First-principles data

| Formula | Symmetry | System | Theory | Remark | a_iso(²⁷Al) [MHz] | ²⁷Al anisotropic hyperfine constant b (A∥ = a + 2b) [MHz] |
|---|---|---|---|---|---|---|
| alpha-Al2O3 | R-3c | C on Al's site next to Mg on Al's site, charge -1, spin 1/2, about C1 symmetry, nucleus: Al with 6 O at 1.83 to 2.08 Å, 3.14 Å from the atom with the most spin | PBEsol on HSE06 geometries | the isotropic part lacks core polarization | 20.1 | 1.59 |
| wurtzite aluminum nitride | P63mc, No. 186 | substitutional Be on the Al site complexed with substitutional Sc on the Al site, charge 0, spin 1/2, about C1 symmetry, nucleus: Al with 4 N at 1.87 to 1.90 Å, 1.88 Å from the atom with the most spin, the lower in isotropic coupling's size of 2 such | PBEsol on HSE06 geometries | the isotropic part lacks core polarization | -21.5 | 0.81 |